DFT results

With GGA-PBEsol, we obtain for the Mo adatom on Al-terminated C2/m Al8Mo3(100) (ideal cut, lowest-energy termination, cell with β = 101°) (remark: the same calculation in r2SCAN missed its lab check on pure metals' adatoms; its lowest form is Mo on Al's site plus Al adatom; uses lower magnetic states in which it wasn't relaxed) a migration barrier (along [0-10]) of 1.73 eV, an activation energy of diffusion, formation plus migration (along [0-10], stoichiometric crystal at 300 °C) of 2.97 eV and a migration barrier counted from the lowest metastable state on its path (along [0-10]) of 1.40 eV.
Calculations on diffusion of interstitial Ge in wurtzite aluminium nitride (path: the lowest for long-range travel within one plane, charge 0) with GGA-PBEsol (remark: not checked against measurements) yield a migration barrier of 1.01 eV.
With optB86b-vdW on r²SCAN geometries, we obtain for vacancy-mediated Ni diffusion in copper (Cu) (Fm-3m, #225) (replacing copper, with a copper-site vacancy as its partner) (remark: not checked against measurements) a migration barrier (in all three dimensions) of 1.06 eV, a top of the highest hop in which the guest moves (above the lowest guest-vacancy pair) of 1.06 eV and a solute-vacancy binding energy (positive if they attract) of 0.00 eV.
Calculations on the Al adatom on Al/Zr-terminated CrB-type ZrAl(001) (ideal cut) with RPBE (remark: the same calculation in r2SCAN missed its lab check on pure metals' adatoms; no saddle was resolved above the path's highest minimum; the saddle point is unconfirmed; uses lower magnetic states in which it wasn't relaxed; this ideal face wouldn't be stable in equilibrium) yield a migration barrier (along [100]) of 0.53 eV and a migration barrier (across [100]) of 1.73 eV.
With GGA-PBEsol, we obtain for diffusion of the Al self-interstitial in bulk NiAl (remark: the same calculation in r2SCAN missed its lab check; the defect's lowest form includes an antisite, and might come apart) a migration barrier of 0.33 eV.
With RPBE, we obtain for the Zr adatom on Zr-terminated P6/mmm Zr4Al3(10-10) (ideal cut, lowest-energy termination) (remark: the same calculation in r2SCAN missed its lab check on pure metals' adatoms; its lowest form is Zr on Al's site plus Al adatom; uses lower magnetic states in which it wasn't relaxed) a migration barrier (along [001]) of 1.30 eV, an activation energy of diffusion, formation plus migration (along [001], stoichiometric crystal at 300 °C) of 2.03 eV, a migration barrier counted from the lowest metastable state on its path (along [001]) of 1.18 eV, a migration barrier (across [001]) of 1.55 eV, an activation energy of diffusion, formation plus migration (across [001], stoichiometric crystal at 300 °C) of 2.28 eV and a migration barrier counted from the lowest metastable state on its path (across [001]) of 1.43 eV.
With GGA-PBEsol, we obtain for diffusion of the Sc self-interstitial along the coincidence interface of Al3Sc(111) with Ti-terminated TiN(111) (1:4 surface unit cells, twist angle 0°, in-plane strain in TiN of -3.4% and -3.4%) (remark: the same calculation in r2SCAN missed its lab check; an idealized interface; a path might leave an antisite behind; may depend on the cell's width) a migration barrier (along [10-1]) of 0.86 eV and a migration barrier (along [-12-1]) of 0.86 eV.
Calculations on Li migration by the vacancy mechanism in WSi2 (I4/mmm) (on Si's site, paired with a vacancy of Si) with RPBE on r²SCAN geometries (remark: not checked against measurements; activation energies built on it missed their lab check) yield a migration barrier (within the (001) plane) of 0.38 eV, a upper bound on the migration barrier (in all three dimensions) of 2.00 eV and a top of the highest hop in which the guest moves (above the lowest guest-vacancy pair) of 0.30 eV.
With RPBE on r²SCAN geometries, we obtain for vacancy-mediated Mg diffusion in tantalum disilicide (TaSi2) (P6222, #180) (replacing silicon, with a silicon-site vacancy as its partner) (remark: not checked against measurements; activation energies built on it missed their lab check) a migration barrier (along [001]) of 0.91 eV, a upper bound on the migration barrier (in all three dimensions) of 1.27 eV and a top of the highest hop in which the guest moves (above the lowest guest-vacancy pair) of 0.44 eV.
Calculations on diffusion of interstitial Ge in cubic yttrium(III) oxide (path: the lowest for long-range travel, charge 0) with r²SCAN (remark: not checked against measurements) yield a migration barrier of 0.83 eV.
With RPBE, we obtain for diffusion of the Al self-interstitial along the Σ5 (310)[001] symmetric tilt grain boundary in L12 Al3Sc (remark: not checked against measurements; may depend on the cell's width) a migration barrier (along [1-30]) of 1.65 eV, a migration barrier in the easiest direction minus the bulk's of -0.03 eV and a migration barrier in the easiest direction minus the bulk's, plus the segregation energy of -2.16 eV.
Calculations on vacancy-mediated Si diffusion in tantalum(IV) carbide (TaC) (Fm-3m, #225) (replacing carbon, with a carbon-site vacancy as its partner) with RPBE on r²SCAN geometries (remark: not checked against measurements; activation energies built on it missed their lab check) yield a migration barrier (in all three dimensions) of 3.11 eV and a top of the highest hop in which the guest moves (above the lowest guest-vacancy pair) of 3.11 eV.